Relaxed structures from a DFT study of interstitial O near the interface of SiO2 on the polar faces of Al0.25Ga0.75N

They can include metastable forms and reference structures, such as a clean host or a free molecule. Learned potentials proposed many of the starting structures, and made any amorphous part.

A periodic cell (Al20Ga59H6N75O74Si33, charge -1, net moment 1 μB), relaxed in HSE06:
267
Lattice="11.4786 0 0 -0.4415 11.4701 0 0.8757 -0.6175 24.9292" pbc="T T T"
N 2.285 8.833 0.386
N 8.477 7.179 0.478
N 4.623 11.093 0.518
N 3.295 5.696 0.646
N 0.112 6.43 0.624
N 5.426 7.916 0.625
N 9.385 4.154 0.659
N 6.222 4.893 0.724
N 1.863 0.406 0.849
N 1.026 3.393 0.845
N 10.74 9.56 0.829
N 7.767 10.316 0.828
N 10.359 1.134 0.926
N 7.21 1.907 0.857
N 4.114 2.697 0.946
Ga 1.888 6.983 1.139
Ga 4.12 9.315 1.091
Ga 8.012 5.405 1.238
Ga 10.278 7.707 1.214
Al 1.037 10.059 1.247
Ga 6.778 0.087 1.333
Ga 3.731 0.847 1.291
Ga 11.136 4.696 1.315
Ga 7.194 8.505 1.305
Ga 8.995 2.395 1.398
Ga 2.779 3.987 1.43
Al 4.996 6.178 1.354
Al 9.47 10.852 1.427
Al 0.581 1.654 1.455
Ga 5.89 3.172 1.492
N 4.156 9.273 3.029
N 1.913 6.945 3.068
N 8.013 5.452 3.222
N 10.255 7.723 3.191
N 7.129 8.479 3.246
N 1.107 9.961 3.178
N 6.758 0.095 3.279
N 3.702 0.86 3.263
N 0.614 1.642 3.313
N 8.953 2.41 3.337
N 11.146 4.691 3.26
N 4.977 6.229 3.258
N 9.429 10.794 3.296
N 5.888 3.21 3.399
N 2.798 4.021 3.359
Al 2.447 8.682 3.562
Ga 0.16 6.487 3.834
Ga 1.936 0.317 3.87
Ga 10.304 1.128 3.913
Ga 4.098 2.662 3.94
Ga 1.021 3.449 3.928
Ga 9.372 4.216 3.91
Al 6.292 4.985 3.909
Al 3.228 5.807 3.938
Ga 8.489 7.226 3.882
Al 5.359 8.002 3.883
Ga 10.772 9.499 3.851
Ga 7.632 10.266 3.897
Ga 4.548 11.011 3.871
Ga 7.187 1.875 3.956
O 3.072 8.105 5.067
N 1.883 0.382 5.816
N 10.284 1.128 5.846
N 6.323 4.955 5.803
N 0.224 6.487 5.818
N 8.538 7.24 5.831
N 5.48 8.009 5.805
N 10.702 9.547 5.798
N 7.579 10.308 5.85
N 4.538 10.952 5.839
N 7.161 1.823 5.889
N 4.098 2.613 5.877
N 0.978 3.467 5.857
N 9.436 4.223 5.854
N 3.228 5.689 5.858
Ga 8.949 2.408 6.441
Al 11.183 4.729 6.428
Al 1.979 7.036 6.444
Ga 10.314 7.75 6.434
Al 4.064 9.171 6.427
Ga 9.354 10.807 6.426
Al 6.705 0.061 6.457
Ga 3.671 0.804 6.466
Ga 0.57 1.674 6.452
Ga 5.873 3.176 6.477
Ga 2.775 3.929 6.464
Ga 8.07 5.466 6.502
Ga 5.013 6.235 6.496
Ga 7.187 8.496 6.503
Ga 0.858 10.193 6.58
N 2.173 8.907 6.719
N 11.155 4.67 8.313
N 6.726 0.109 8.354
N 3.648 0.863 8.428
N 0.606 1.616 8.394
N 8.95 2.388 8.361
N 5.848 3.217 8.436
N 2.803 3.875 8.398
N 1.93 6.874 8.45
N 10.26 7.762 8.379
N 4.244 9.216 8.402
N 9.376 10.787 8.361
N 8.024 5.434 8.457
N 5.068 6.225 8.499
N 7.15 8.469 8.467
N 0.941 10.177 8.57
Ga 2.381 8.779 8.802
Al 4.109 2.649 8.943
Ga 0.089 6.452 8.932
Al 1.912 0.433 9.043
Ga 10.279 1.108 8.959
Ga 7.186 1.897 9.007
Ga 1.011 3.414 9.023
Ga 9.399 4.162 9.006
Ga 3.302 5.629 9.042
Ga 7.609 10.284 8.99
Ga 4.547 11.009 9.021
Al 6.316 4.937 9.135
Ga 8.506 7.223 9.1
Ga 10.665 9.531 9.068
Al 5.435 7.989 9.16
N 4.078 2.702 10.789
N 2.339 8.727 10.804
N 10.28 1.12 10.867
N 9.423 4.105 10.922
N 0.124 6.497 10.857
N 7.652 10.294 10.908
N 1.945 0.419 10.984
N 7.243 1.903 10.956
N 0.977 3.329 10.966
N 3.207 5.709 11.031
Al 1.875 6.965 10.998
N 8.518 7.226 11.042
N 10.721 9.561 11.048
N 4.51 11.014 11.015
N 6.309 4.918 11.104
N 5.343 8.057 11.145
Ga 1.068 10.049 11.278
Ga 3.76 0.964 11.434
Ga 6.758 0.112 11.521
Al 0.52 1.574 11.545
Al 9.001 2.371 11.538
Ga 11.187 4.691 11.513
Ga 9.379 10.844 11.534
Ga 5.817 3.073 11.585
Ga 2.736 3.889 11.656
Ga 8.151 5.399 11.672
Ga 10.307 7.724 11.746
Ga 7.204 8.533 11.672
Al 3.929 9.306 11.669
Ga 4.965 6.211 11.808
O 5.163 2.05 13.071
O 11.708 1.032 13.17
O 9.281 2.151 13.238
H 2.78 3.713 13.177
O 2.938 9.555 13.173
O 6.931 -0.097 13.289
O 11.381 5.124 13.257
H 10.508 7.84 13.262
O 8.7 5.252 13.393
O 7.569 8.918 13.434
O 5 6.091 13.643
O 9.097 11.064 13.678
Si 10.29 1.116 13.932
Si 7.528 10.408 14.013
Si 10.093 5.228 14.196
Si 5.277 2.274 14.677
Si 3.125 9.222 14.762
O 6.42 3.436 14.873
O 3.341 7.65 14.935
Si 4.216 6.305 15.029
O 4.472 10.019 15.093
O 3.785 2.641 15.193
O 10.207 4 15.242
O 3.085 5.153 15.247
O 10.113 6.537 15.191
O 10.627 1.458 15.476
O 5.718 1.019 15.581
O 7.029 10.491 15.557
O 1.208 3.192 15.691
Si 2.745 3.692 15.836
O 1.901 9.569 15.791
Si 5.495 10.932 15.914
Si 11.116 2.933 16.004
O 7.821 5.536 15.983
Si 7.196 4.024 16.166
Si 9 6.64 16.336
O 5.172 6.442 16.373
O 8.67 8.232 16.577
O 10.927 9.664 16.672
O 8.228 2.95 16.793
Si 0.997 9.409 17.134
O 6.048 4.183 17.303
O 3.025 3.762 17.407
Si 9.493 9.375 17.393
O 5.107 10.632 17.441
O 10.715 3.029 17.583
Si 5.68 5.694 17.741
O 8.605 10.703 17.712
O 9.545 6.165 17.786
O 1.103 7.961 17.91
Si 9.175 2.93 18.117
O 1.468 10.559 18.201
O 6.998 6.238 18.569
Si 3.17 4.608 18.75
O 4.447 5.608 18.77
O 9.018 1.561 18.936
O 1.879 5.563 18.932
O 9.921 8.89 18.882
Si 5.473 -0.409 18.986
Si 8.537 0.033 19.05
Si 8.519 5.748 18.967
O 4.537 0.911 19.147
O 8.694 4.138 19.101
O 6.972 0.021 19.339
Si 1.436 7.082 19.255
Si 1.728 -0.364 19.724
O 3.395 3.444 19.832
O 4.523 9.749 19.816
O 2.129 1.185 19.937
O 2.672 7.827 19.978
Si 3.604 1.868 20.084
Si 10.026 9.821 20.21
O 11.241 10.87 20.161
O 8.995 6.474 20.323
O 11.657 6.874 20.282
O 8.726 10.75 20.339
Si 3.317 9.12 20.701
O 2.192 10.274 20.765
Si 10.275 7.113 21.08
O 10.16 8.705 21.346
O 4.328 1.909 21.519
O 5.783 -0.235 22.075
O 3.644 8.675 22.232
Si 5.235 1.167 22.602
O 10.162 6.463 22.595
O 6.162 8.639 23.133
O 5.365 4.189 23.153
O 11.479 4.232 23.234
O 1.553 7.308 23.194
O 2.758 4.725 23.282
O 7.431 6.258 23.341
O 6.426 1.936 23.386
O 10.182 1.899 23.37
O 8.774 4.086 23.354
O 8.226 -0.565 23.538
O 1.537 0.886 23.497
O 4.708 6.598 23.481
O 8.75 8.333 23.538
Si 2.676 8.388 23.519
Ga 6.041 10.384 23.49
Ga 1.168 5.557 23.612
O 1.981 9.871 23.639
O 10.347 10.344 23.635
O 4.113 0.65 23.726
Ga 7.013 3.718 23.711
Si 8.974 6.751 23.669
Si 10.199 3.446 23.772
Si 4.218 5.069 23.781
Si 6.174 7.225 23.786
Ga 11.274 0.592 23.88
Si 2.701 -0.055 24.024
Si 8.871 9.852 23.994
H 11.552 9.049 24.74
H 8.048 1.265 24.763
H 1.935 2.749 24.752
H 5.084 2.124 24.864

A periodic cell (Al20Ga59H6N75O74Si33, charge -2), relaxed in HSE06:
267
Lattice="11.4786 0 0 -0.4415 11.4701 0 0.8757 -0.6175 24.9292" pbc="T T T"
N 2.26 8.849 0.386
N 8.454 7.187 0.489
N 4.611 11.104 0.523
N 9.376 4.151 0.644
N 0.089 6.434 0.626
N 5.395 7.937 0.628
N 6.235 4.87 0.676
N 3.269 5.721 0.653
N 7.756 10.314 0.837
N 1.857 0.394 0.866
N 10.353 1.134 0.945
N 7.205 1.903 0.859
N 1.023 3.394 0.862
N 10.742 9.562 0.856
N 4.098 2.715 0.955
Ga 4.071 9.334 1.148
Ga 8.004 5.401 1.236
Ga 1.857 7.022 1.197
Ga 10.257 7.71 1.23
Ga 6.766 0.086 1.346
Ga 3.723 0.861 1.309
Ga 11.126 4.696 1.317
Al 5.009 6.157 1.318
Ga 7.154 8.506 1.332
Al 1.045 10.042 1.327
Ga 8.986 2.398 1.403
Al 9.462 10.847 1.445
Al 0.581 1.653 1.473
Ga 5.883 3.174 1.487
Ga 2.772 4.018 1.459
N 1.787 6.982 3.1
N 4.094 9.38 3.057
N 8.03 5.432 3.22
N 5.076 6.12 3.151
N 10.2 7.725 3.201
N 1.094 9.962 3.23
N 6.763 0.101 3.289
N 3.688 0.903 3.28
N 0.61 1.645 3.331
N 8.949 2.402 3.343
N 11.126 4.669 3.262
N 7.073 8.473 3.266
N 9.411 10.786 3.312
N 5.894 3.185 3.398
N 2.791 4.063 3.383
Ga 0.103 6.476 3.824
Ga 1.933 0.309 3.878
Ga 10.299 1.12 3.909
Ga 4.084 2.7 3.941
Ga 1.026 3.462 3.934
Ga 9.369 4.204 3.913
Al 6.307 4.959 3.882
Al 3.268 5.906 3.945
Ga 8.439 7.226 3.878
Al 5.24 7.944 3.896
Al 2.449 8.657 3.889
Ga 10.767 9.49 3.855
Ga 7.608 10.247 3.904
Ga 4.541 11.048 3.864
Ga 7.186 1.868 3.957
O 3.64 7.535 4.552
N 1.889 0.361 5.836
N 10.275 1.119 5.849
N 6.303 4.957 5.797
N 0.175 6.445 5.824
N 8.521 7.231 5.838
N 10.708 9.522 5.811
N 7.155 1.83 5.899
N 4.088 2.614 5.891
N 0.954 3.439 5.872
N 9.414 4.212 5.865
N 3.191 5.63 5.928
N 5.524 8.036 5.885
N 7.594 10.315 5.864
N 4.56 10.978 5.853
N 2.263 8.822 5.961
Ga 3.674 0.808 6.449
Ga 0.564 1.638 6.436
Ga 8.941 2.401 6.436
Al 11.16 4.702 6.43
Al 1.941 6.983 6.395
Ga 10.295 7.727 6.415
Al 4.103 9.188 6.394
Ga 9.377 10.794 6.412
Al 6.719 0.068 6.451
Ga 5.859 3.185 6.47
Ga 2.744 3.897 6.484
Ga 8.045 5.462 6.493
Ga 4.977 6.252 6.472
Ga 7.211 8.509 6.523
Ga 0.967 10.067 6.473
N 11.145 4.661 8.327
N 1.899 6.941 8.35
N 6.715 0.1 8.36
N 3.635 0.865 8.436
N 0.588 1.591 8.391
N 8.934 2.385 8.364
N 5.829 3.218 8.443
N 2.772 3.875 8.434
N 10.236 7.747 8.376
N 4.153 9.21 8.352
N 9.375 10.78 8.359
N 8.001 5.432 8.462
N 5.04 6.225 8.508
N 7.134 8.477 8.496
N 0.984 10.102 8.468
Ga 2.35 8.76 8.841
Ga 10.261 1.103 8.942
Al 4.092 2.657 8.944
Ga 0.083 6.456 8.909
Al 1.889 0.384 8.969
Ga 7.168 1.897 9
Ga 0.99 3.39 9.025
Ga 9.378 4.162 9.002
Ga 3.258 5.659 9.001
Ga 10.677 9.518 9.005
Ga 7.608 10.284 8.988
Ga 4.53 11.001 8.984
Al 6.29 4.941 9.131
Ga 8.485 7.218 9.098
Al 5.402 7.989 9.12
N 4.064 2.683 10.804
N 11.596 6.486 10.841
N 2.315 8.704 10.823
N 1.899 0.38 10.924
N 10.257 1.114 10.855
N 9.403 4.101 10.926
N 7.633 10.295 10.91
N 7.228 1.897 10.951
N 0.959 3.309 10.976
N 3.177 5.711 11.018
N 8.501 7.219 11.046
N 10.704 9.551 11.004
N 4.489 10.989 10.995
N 6.291 4.916 11.108
Al 1.848 6.952 11.097
N 5.322 8.059 11.12
Ga 3.705 0.921 11.311
Ga 1.034 10.028 11.263
Ga 6.735 0.113 11.515
Al 0.498 1.55 11.518
Al 8.985 2.363 11.531
Ga 11.17 4.677 11.503
Ga 9.366 10.835 11.498
Ga 5.81 3.07 11.595
Ga 2.72 3.879 11.649
Ga 8.135 5.395 11.679
Ga 10.289 7.719 11.718
Ga 7.184 8.531 11.656
Al 3.921 9.286 11.672
Ga 4.948 6.214 11.786
O 11.703 0.987 13.143
O 5.242 2.118 13.111
O 9.291 2.149 13.23
H 2.778 3.747 13.175
O 11.382 5.155 13.24
H 10.528 7.858 13.23
O 2.957 9.473 13.189
O 6.904 -0.107 13.282
O 8.705 5.271 13.401
O 7.546 8.912 13.424
O 4.985 6.149 13.63
O 9.079 11.06 13.684
Si 10.291 1.101 13.919
Si 7.509 10.403 14.004
Si 10.102 5.249 14.193
Si 5.328 2.33 14.703
Si 3.137 9.245 14.794
O 6.444 3.509 14.917
Si 4.257 6.323 15.051
O 3.437 7.704 15.071
O 4.402 10.169 15.102
O 3.825 2.674 15.214
O 10.238 4.016 15.233
O 3.101 5.187 15.239
O 10.134 6.554 15.195
O 10.657 1.468 15.453
O 7.008 10.481 15.549
O 5.796 1.089 15.621
O 1.239 3.206 15.677
Si 2.772 3.722 15.834
O 1.872 9.566 15.781
Si 5.499 10.988 15.928
Si 11.146 2.941 15.986
O 7.865 5.547 16.021
Si 7.239 4.04 16.212
O 5.235 6.394 16.381
Si 9.034 6.661 16.353
O 8.679 8.248 16.582
O 10.92 9.688 16.687
O 8.278 2.952 16.798
Si 0.99 9.422 17.141
O 3.041 3.809 17.405
O 6.117 4.172 17.379
Si 9.487 9.396 17.407
O 5.135 10.656 17.454
O 10.759 3.027 17.571
O 8.593 10.72 17.72
Si 5.724 5.688 17.777
O 9.59 6.201 17.804
O 1.093 7.977 17.923
Si 9.225 2.937 18.122
O 1.477 10.576 18.192
O 7.038 6.253 18.594
Si 3.189 4.634 18.762
O 4.475 5.625 18.788
O 9.058 1.573 18.948
O 1.9 5.59 18.942
O 9.911 8.906 18.893
Si 5.486 -0.388 19.003
Si 8.564 5.768 18.982
Si 8.547 0.054 19.067
O 4.539 0.925 19.147
O 8.753 4.156 19.095
Si 1.446 7.105 19.272
O 6.982 0.064 19.355
Si 1.736 -0.346 19.717
O 3.406 3.457 19.828
O 4.54 9.766 19.824
O 2.126 1.207 19.917
O 2.686 7.86 19.971
Si 3.604 1.88 20.088
O 11.248 10.881 20.146
Si 10.034 9.834 20.223
O 9.025 6.487 20.34
O 11.674 6.889 20.303
O 8.734 10.764 20.351
Si 3.33 9.143 20.719
O 2.207 10.303 20.755
Si 10.296 7.127 21.115
O 10.184 8.722 21.356
O 4.316 1.907 21.523
O 5.758 -0.243 22.087
O 3.633 8.683 22.242
Si 5.22 1.162 22.614
O 10.16 6.48 22.62
O 6.159 8.647 23.111
O 5.345 4.189 23.176
O 11.471 4.241 23.22
O 1.539 7.318 23.189
O 8.771 4.074 23.306
O 2.746 4.739 23.269
O 6.423 1.935 23.366
O 10.191 1.898 23.358
O 7.419 6.273 23.354
O 8.213 -0.563 23.54
O 1.532 0.896 23.521
O 4.699 6.605 23.473
O 8.746 8.347 23.529
Si 2.656 8.402 23.537
Ga 6.025 10.383 23.512
Ga 1.159 5.566 23.63
O 1.964 9.889 23.609
O 10.335 10.353 23.646
O 4.097 0.663 23.738
Ga 7.01 3.713 23.696
Si 8.958 6.769 23.688
Si 10.193 3.448 23.757
Si 4.199 5.082 23.795
Si 6.155 7.245 23.796
Ga 11.271 0.597 23.906
Si 2.691 -0.057 24.045
Si 8.859 9.86 24.009
H 8.045 1.257 24.766
H 1.942 2.746 24.769
H 11.578 9.054 24.767
H 5.049 2.151 24.873

A periodic cell (Al20Ga59H6N75O74Si33, charge -2), relaxed in HSE06:
267
Lattice="11.4786 0 0 -0.4415 11.4701 0 0.8757 -0.6175 24.9292" pbc="T T T"
N 2.224 8.787 0.21
N 4.681 11.166 0.383
N 8.498 7.2 0.512
N 9.39 4.166 0.701
N 3.295 5.733 0.714
N 0.144 6.469 0.698
N 5.413 7.962 0.657
N 1.864 0.422 0.845
N 6.223 4.904 0.757
N 7.8 10.321 0.835
N 7.216 1.918 0.869
N 1.021 3.411 0.874
Ga 4.017 9.393 0.864
N 10.358 1.147 0.964
N 4.099 2.661 0.98
N 10.87 9.601 0.954
Ga 1.921 7.076 1.206
Ga 6.773 0.081 1.299
Ga 11.145 4.725 1.34
Ga 8.016 5.419 1.258
Ga 10.322 7.773 1.259
Ga 7.19 8.526 1.321
Ga 3.722 0.751 1.383
Ga 8.993 2.399 1.421
Ga 2.785 3.982 1.435
Al 5.008 6.209 1.38
Al 0.592 1.654 1.469
Ga 5.865 3.161 1.495
Al 1.322 10.077 1.507
Al 9.521 10.847 1.456
N 3.169 10.003 2.386
N 1.975 7.094 3.215
N 10.242 7.732 3.237
N 6.649 0.042 3.254
N 0.562 1.688 3.338
N 11.139 4.732 3.29
N 8.009 5.446 3.251
N 5.009 6.208 3.296
N 7.132 8.46 3.278
N 9.334 10.812 3.33
N 3.622 1.004 3.354
N 8.907 2.407 3.363
N 5.872 3.201 3.411
N 2.766 4.074 3.372
N 0.903 10.05 3.399
Al 2.425 8.896 3.798
Ga 4.377 10.973 3.771
Ga 1.878 0.371 3.922
Ga 10.267 1.131 3.917
Ga 7.128 1.83 3.946
Ga 0.997 3.475 3.936
Ga 9.366 4.211 3.921
Al 6.304 4.942 3.925
Al 3.234 5.818 3.907
Ga 0.177 6.533 3.86
Ga 8.512 7.208 3.9
Ga 10.664 9.526 3.918
Ga 7.561 10.273 3.911
Ga 4.068 2.729 3.973
Al 5.543 7.835 4.086
O 4.241 8.972 4.254
N 6.313 4.917 5.829
N 3.216 5.773 5.828
N 0.167 6.443 5.849
N 1.879 0.366 5.88
N 10.266 1.115 5.861
N 7.15 1.811 5.891
N 4.074 2.678 5.923
N 0.962 3.46 5.878
N 9.412 4.203 5.875
N 8.526 7.212 5.858
N 2.29 8.734 5.859
N 10.675 9.511 5.871
N 7.556 10.286 5.878
N 4.536 11.041 5.854
N 5.547 7.863 5.976
Al 4.14 9.189 6.204
Ga 8.928 2.391 6.436
Al 11.149 4.7 6.442
Al 1.895 6.996 6.423
Ga 0.992 10.024 6.416
Ga 9.351 10.793 6.436
Al 6.686 0.063 6.452
Ga 3.667 0.841 6.452
Ga 0.557 1.645 6.452
Ga 5.867 3.153 6.491
Ga 2.742 3.979 6.458
Ga 8.051 5.445 6.518
Ga 10.286 7.72 6.452
Ga 5.005 6.161 6.576
Ga 7.221 8.476 6.569
N 11.139 4.662 8.338
N 1.897 6.934 8.349
N 4.161 9.196 8.292
N 6.715 0.094 8.362
N 3.628 0.878 8.448
N 0.579 1.597 8.401
N 8.924 2.384 8.366
N 2.77 3.912 8.408
N 10.231 7.736 8.403
N 0.998 10.079 8.424
N 9.367 10.779 8.378
N 5.831 3.209 8.459
N 7.995 5.426 8.482
N 7.135 8.468 8.519
N 5.028 6.194 8.557
Ga 2.374 8.758 8.824
Al 1.881 0.37 8.94
Ga 10.252 1.105 8.949
Al 4.082 2.67 8.935
Ga 0.084 6.453 8.931
Ga 4.52 10.982 8.945
Ga 7.164 1.884 9.012
Ga 0.991 3.393 9.024
Ga 9.375 4.154 9.016
Ga 10.687 9.517 8.993
Ga 7.601 10.283 9.002
Ga 3.241 5.666 9.055
Ga 8.485 7.209 9.127
Al 5.389 7.991 9.111
Al 6.294 4.922 9.168
N 4.052 2.693 10.799
N 2.315 8.7 10.806
N 1.885 0.369 10.9
N 10.248 1.112 10.859
N 9.4 4.095 10.938
N 11.596 6.483 10.859
N 7.628 10.289 10.919
N 7.223 1.892 10.959
N 0.958 3.306 10.976
N 10.706 9.549 10.998
N 4.482 10.98 10.975
N 6.288 4.91 11.13
N 3.164 5.713 11.052
Al 1.84 6.96 11.137
N 8.498 7.213 11.067
N 5.316 8.053 11.117
Ga 3.692 0.913 11.256
Ga 1.036 10.022 11.261
Ga 6.722 0.106 11.514
Al 0.493 1.542 11.511
Al 8.978 2.356 11.542
Ga 11.167 4.67 11.515
Ga 9.363 10.831 11.5
Ga 5.802 3.062 11.602
Ga 2.712 3.87 11.669
Ga 8.133 5.388 11.698
Ga 10.286 7.723 11.727
Ga 7.176 8.528 11.663
Al 3.917 9.283 11.663
Ga 4.947 6.215 11.803
O 11.699 0.975 13.136
O 5.249 2.114 13.11
O 9.291 2.143 13.239
H 2.766 3.734 13.191
H 10.533 7.871 13.238
O 2.939 9.444 13.175
O 6.895 -0.115 13.281
O 11.383 5.149 13.25
O 8.706 5.258 13.414
O 7.537 8.905 13.43
O 4.983 6.155 13.644
O 9.071 11.053 13.686
Si 10.292 1.091 13.921
Si 7.499 10.397 14.006
Si 10.103 5.239 14.206
Si 5.325 2.326 14.701
Si 3.123 9.242 14.785
O 6.437 3.507 14.921
Si 4.249 6.322 15.064
O 3.435 7.707 15.085
O 4.382 10.181 15.073
O 3.816 2.669 15.193
O 10.238 4.006 15.242
O 3.092 5.185 15.237
O 10.129 6.547 15.202
O 10.662 1.457 15.453
O 6.989 10.472 15.547
O 5.789 1.087 15.623
O 1.237 3.2 15.681
Si 2.771 3.715 15.826
O 1.851 9.571 15.756
Si 5.479 10.983 15.92
Si 11.146 2.929 15.993
O 7.855 5.541 16.022
Si 7.232 4.034 16.217
O 5.221 6.383 16.397
Si 9.022 6.654 16.355
O 8.66 8.239 16.575
O 10.895 9.687 16.653
O 8.276 2.947 16.799
Si 0.963 9.423 17.113
O 3.065 3.786 17.392
O 6.112 4.161 17.386
Si 9.472 9.393 17.391
O 5.1 10.636 17.438
O 10.755 3.012 17.576
O 8.581 10.718 17.703
Si 5.71 5.672 17.791
O 9.577 6.196 17.805
O 1.062 7.971 17.879
Si 9.219 2.928 18.125
O 1.44 10.582 18.164
O 7.026 6.24 18.605
Si 3.168 4.617 18.749
O 4.462 5.6 18.8
O 9.047 1.563 18.948
O 1.871 5.571 18.88
O 9.906 8.904 18.873
Si 5.465 -0.402 18.988
Si 8.556 5.759 18.987
Si 8.531 0.044 19.052
O 4.516 0.91 19.127
O 8.75 4.148 19.098
Si 1.425 7.088 19.219
O 6.964 0.056 19.32
Si 1.716 -0.363 19.701
O 3.352 3.443 19.822
O 4.531 9.748 19.811
O 2.127 1.179 19.943
O 2.692 7.825 19.884
Si 3.6 1.87 20.084
O 11.224 10.886 20.132
Si 10.02 9.827 20.208
O 9.021 6.481 20.341
O 11.664 6.884 20.263
O 8.71 10.743 20.333
Si 3.311 9.095 20.67
O 2.177 10.242 20.704
Si 10.303 7.12 21.105
O 10.18 8.716 21.342
O 4.37 1.941 21.486
O 5.798 -0.21 22.028
O 3.582 8.598 22.184
Si 5.247 1.18 22.593
O 10.171 6.46 22.605
O 1.392 7.359 23.111
O 6.17 8.656 23.135
O 5.314 4.11 23.266
O 11.484 4.271 23.308
O 2.753 4.811 23.331
O 6.476 1.921 23.353
O 10.21 1.915 23.401
O 8.775 4.082 23.392
O 7.463 6.27 23.382
Ga 6.122 10.434 23.428
O 8.323 -0.567 23.471
O 1.545 0.946 23.539
O 4.79 6.56 23.465
O 8.785 8.339 23.538
Si 2.55 8.414 23.461
O 1.972 9.943 23.512
O 4.104 0.691 23.685
Ga 7.008 3.701 23.748
Ga 1.157 5.626 23.671
Si 9.004 6.762 23.702
O 10.42 10.335 23.686
Si 10.208 3.459 23.816
Si 4.221 5.09 23.844
Si 6.205 7.245 23.801
Ga 11.296 0.602 23.922
Si 2.706 -0.033 24.032
Si 8.932 9.853 24.006
H 8.055 1.282 24.775
H 1.92 2.753 24.78
H 5.025 2.049 24.896
H 11.758 9.099 24.867
